Calculations on Nb3Au4 (I4/mmm) with r²SCAN yield a cell volume per atom of 17.6 Å^3/atom.

With SevenNet-0 (machine-learned potential), we obtain for orthorhombic Zr2Ni3 (Cmce, orthorhombic) a cell volume per atom of 15.6 Å^3/atom.